Compound; Space group; Case; Method; Remark; Result
Y3Al5O12 garnet; -; Hf(Al), 16a site, 6-fold coordinated by O, average neighbour distance 1.92 Å, with elemental reservoirs; r²SCAN with HSE06 band edges; not checked against measurements; "formation energy with Fermi level in mid gap -1.46 eV; most stable charge with Fermi level in mid gap 1 e"
zirconium(IV) silicate (ZrSiO4); I41/amd; P(Si), each chemical potential set to the energy per atom of the pure element; r²SCAN with HSE06 band edges; not checked against measurements; "formation energy with Fermi level in mid gap 1.51 eV; most stable charge with Fermi level in mid gap 1 e"
3R-moly disulfide; -; Te(S), 3a site, 3-fold coordinated by Mo, average neighbour distance 2.40 Å, with elemental reservoirs; r²SCAN+rVV10 with HSE06 band edges; "not converged with the cell's size; not checked against measurements"; "formation energy with Fermi level in mid gap 1.25 eV; most stable charge with Fermi level in mid gap 0.00 e"
bixbyite diindium trioxide; Ia-3; Pb(In), 24d site, coordinated by 6 O at 2.19 Å on average, elemental reservoirs; r²SCAN with HSE06 band edges; not checked against measurements; "formation energy with Fermi level in mid gap 1.21 eV; most stable charge with Fermi level in mid gap 1 e"
beta-gallium sesquioxide; -; Ar(i), each chemical potential set to the energy per atom of the pure element; HSE06; "a lower state may be missing; the guest may have taken a host atom's site; not checked against measurements"; "formation energy with Fermi level in mid gap 6.74 eV; most stable charge with Fermi level in mid gap 2 e; formation energy with Fermi level at valence band top (charge +2) 2.52 eV"
bromellite (beryllium monoxide); -; In(Be), each chemical potential set to the energy per atom of the pure element; HSE06; not checked against measurements; "formation energy with Fermi level in mid gap 7.32 eV; most stable charge with Fermi level in mid gap 1 e; formation energy with Fermi level at valence band top (charge +1) 2.54 eV; formation energy with Fermi level at valence band top (charge 0) 8.92 eV; formation energy with Fermi level at valence band top (charge -1) 15.59 eV; formation energy with Fermi level at valence band top (charge -3) 33.50 eV"
cadmoselite (cadmium(II) selenide); -; B(Cd), each chemical potential set to the energy per atom of the pure element; r²SCAN+rVV10 with HSE06 band edges; not checked against measurements; "formation energy with Fermi level in mid gap 2.14 eV; most stable charge with Fermi level in mid gap 1 e"
In3AlAs4; P-43m; Sb(As), chemically ordered alloy, elemental reservoirs (Δμ_i = 0 for all species); r²SCAN+rVV10 with HSE06 band edges; not checked against measurements; "formation energy with Fermi level in mid gap 0.60 eV; most stable charge with Fermi level in mid gap 0.00 e"
α-tin(II) oxide; -; Ti(Sn), each chemical potential set to the energy per atom of the pure element; rev-vdW-DF2 with HSE06 band edges; "an unsure finite-size correction; not checked against measurements"; "formation energy with Fermi level in mid gap -1.76 eV; most stable charge with Fermi level in mid gap 1 e"
elemental silicon (Si); -; Re(Si), each chemical potential set to the energy per atom of the pure element; HSE06; "a hybrid suits this metal reservoir poorly; not checked against measurements"; "formation energy with Fermi level in mid gap 2.95 eV; most stable charge with Fermi level in mid gap -1 e; formation energy with Fermi level at valence band top (charge +1) 3.03 eV; formation energy with Fermi level at valence band top (charge 0) 3.08 eV; formation energy with Fermi level at valence band top (charge -1) 3.52 eV"
indium monoarsenide (InAs); -; Sb(As), each chemical potential set to the energy per atom of the pure element; r²SCAN+rVV10 with HSE06 band edges; not checked against measurements; "formation energy with Fermi level in mid gap 0.48 eV; most stable charge with Fermi level in mid gap 0.00 e"
rutile titanium(IV) oxide; -; C(O), each chemical potential set to the energy per atom of the pure element; r²SCAN with HSE06 band edges; "an unsure finite-size correction; not checked against measurements"; "formation energy with Fermi level in mid gap 1.06 eV; most stable charge with Fermi level in mid gap 6 e"
zinc monoselenide (ZnSe); -; O(Se), each chemical potential set to the energy per atom of the pure element; HSE06; not checked against measurements; "formation energy with Fermi level in mid gap -0.39 eV; most stable charge with Fermi level in mid gap 0.00 e; formation energy with Fermi level at valence band top (charge 0) -0.39 eV"
rhombohedral barium metatitanate; -; Ga(Ba), each chemical potential set to the energy per atom of the pure element; r²SCAN with HSE06 band edges; not checked against measurements; "formation energy with Fermi level in mid gap 4.69 eV; most stable charge with Fermi level in mid gap 1 e"
BN; F-43m; Co on B's site, with the pure elements as reservoirs; rev-vdW-DF2 with HSE06 band edges; not checked against measurements; "formation energy with Fermi level in mid gap 7.26 eV; most stable charge with Fermi level in mid gap -1 e"
α-quartz silicon(IV) oxide; -; C(Si), each chemical potential set to the energy per atom of the pure element; r²SCAN with HSE06 band edges; not checked against measurements; "formation energy with Fermi level in mid gap 7.05 eV; most stable charge with Fermi level in mid gap 0.00 e"
GaAl7N8; Cm; P(Al), ordered alloy, Wyckoff 4b, NN: 4 N, d_avg = 1.89 Å, Δμ_i = 0 vs. pure elements; rev-vdW-DF2 with HSE06 band edges; not checked against measurements; "formation energy with Fermi level in mid gap 3.23 eV; most stable charge with Fermi level in mid gap 2 e"
hafnium zirconate (HfZrO4); P21; F(i), chemically ordered alloy, elemental reservoirs (Δμ_i = 0 for all species); HSE06; "a lower state may be missing; not checked against measurements"; "formation energy with Fermi level in mid gap -1.31 eV; most stable charge with Fermi level in mid gap -1 e; formation energy with Fermi level at valence band top (charge -1) 1.56 eV"
cubic diamond (carbon); -; Ca(C), each chemical potential set to the energy per atom of the pure element; rev-vdW-DF2 with HSE06 band edges; "not converged with the cell's size; not checked against measurements"; "formation energy with Fermi level in mid gap 15.40 eV; most stable charge with Fermi level in mid gap -1 e"
α-Si3N4; P31c; P on N's site, on the 6c site with 3 Si neighbours at a mean 1.73 Å, with the pure elements as reservoirs; HSE06; not checked against measurements; "formation energy with Fermi level in mid gap 4.70 eV; most stable charge with Fermi level in mid gap 0.00 e; formation energy with Fermi level at valence band top (charge +2) 3.10 eV; formation energy with Fermi level at valence band top (charge +1) 3.73 eV; formation energy with Fermi level at valence band top (charge 0) 4.70 eV; formation energy with Fermi level at valence band top (charge -2) 14.65 eV"
hexagonal lanthanum sesquioxide; -; Cd(La), each chemical potential set to the energy per atom of the pure element; r²SCAN with HSE06 band edges; not checked against measurements; "formation energy with Fermi level in mid gap 6.26 eV; most stable charge with Fermi level in mid gap -1 e"
gallium(III) antimonide (GaSb); -; Cr(Ga), each chemical potential set to the energy per atom of the pure element; rev-vdW-DF2 with HSE06 band edges; "an unsure finite-size correction; not checked against measurements"; "formation energy with Fermi level in mid gap 1.81 eV; most stable charge with Fermi level in mid gap 0.00 e"
alpha-aluminum(III) oxide; R-3c; Ni(i), each chemical potential set to the energy per atom of the pure element; rev-vdW-DF2 with HSE06 band edges; "a lower state may be missing; not checked against measurements"; "formation energy with Fermi level in mid gap 6.05 eV; most stable charge with Fermi level in mid gap 2 e"
B3 aluminum monophosphide; -; Ti(Al), each chemical potential set to the energy per atom of the pure element; r²SCAN with HSE06 band edges; not checked against measurements; "formation energy with Fermi level in mid gap 0.70 eV; most stable charge with Fermi level in mid gap 1 e"
2H-tungsten(IV) sulfide; -; C(W), each chemical potential set to the energy per atom of the pure element; rev-vdW-DF2 with HSE06 band edges; not checked against measurements; "formation energy with Fermi level in mid gap 7.49 eV; most stable charge with Fermi level in mid gap -1 e"
LiNbO3-type lithium metatantalate; -; Ge(Li), each chemical potential set to the energy per atom of the pure element; HSE06; not checked against measurements; "formation energy with Fermi level in mid gap 0.94 eV; most stable charge with Fermi level in mid gap 3 e; formation energy with Fermi level at valence band top (charge +3) -7.29 eV; formation energy with Fermi level at valence band top (charge +1) 0.75 eV"
GeAsSe; Pnna; Cu(i), each chemical potential set to the energy per atom of the pure element; r²SCAN+rVV10 with HSE06 band edges; "a lower state may be missing; not checked against measurements"; "formation energy with Fermi level in mid gap 0.44 eV; most stable charge with Fermi level in mid gap 1 e"
InAl7N8; Cm; H(i), chemically ordered alloy, elemental reservoirs (Δμ_i = 0 for all species); HSE06; "a lower state may be missing; not checked against measurements"; "formation energy with Fermi level in mid gap 0.63 eV; most stable charge with Fermi level in mid gap 1 e; formation energy with Fermi level at valence band top (charge +1) -1.65 eV; formation energy with Fermi level at valence band top (charge -1) 4.75 eV"
tungstia (WO3); P21/c; Sn(W), each chemical potential set to the energy per atom of the pure element; rev-vdW-DF2 with HSE06 band edges; not checked against measurements; "formation energy with Fermi level in mid gap 5.67 eV; most stable charge with Fermi level in mid gap -2 e"
diamond-cubic Ge; Fd-3m; O on Ge's site, with the pure elements as reservoirs; r²SCAN with HSE06 band edges; "an unsure finite-size correction; not checked against measurements"; "formation energy with Fermi level in mid gap 0.28 eV; most stable charge with Fermi level in mid gap -1 e"
zincblende GeSi; F-43m; vanadium on the germanium site, each chemical potential set to the energy per atom of the pure element; r²SCAN with HSE06 band edges; not checked against measurements; "formation energy with Fermi level in mid gap 2.10 eV; most stable charge with Fermi level in mid gap -1 e"
Aurivillius-phase strontium bismuth tantalum oxide; Cmc21; Sb(Sr), each chemical potential set to the energy per atom of the pure element; r²SCAN with HSE06 band edges; not checked against measurements; "formation energy with Fermi level in mid gap 4.81 eV; most stable charge with Fermi level in mid gap 1 e"